Simulation summary

[DFT (PBEsol)] Ti8CN4 (space group No. 115), isolated Sb solute atom: enthalpy of solution of Sb substituting for Ti = 3.28 eV, enthalpy of solution of Sb substituting for Ti at the solubility limit = 4.21 eV, misfit volume of substitutional antimony on the titanium sublattice = 6.9 Å3